Heusler LiPd2Ge (space group Fm-3m), (110) surface, 8.5 Å film by PBEsol → workfunction 4.3 eV
Na$_{2}$CoSnO$_{4}$(010) surface (space group C2/m, No. 12), film 7.9 angstroms in thickness by PBE → workfunction 3.9 eV
HfWFe$_{2}$(110) surface (space group P4/mmm, No. 123), film 6.4 angstroms in thickness by PBEsol → workfunction 4.4 eV
TaWMo$_{3}$(010) surface (space group Cm, No. 8), film 8.9 angstroms in thickness by PBEsol → workfunction 4.7 eV